Simulation summary

Crystal	Symmetry	Theory	Remark	Highest optical phonon frequency at Γ [cm-1]
CoZnSrF₆	P3̄1c	r2SCAN+U	without LO-TO splitting	459
VSr₂S₄	Pnn2	r2SCAN+rVV10	without LO-TO splitting	463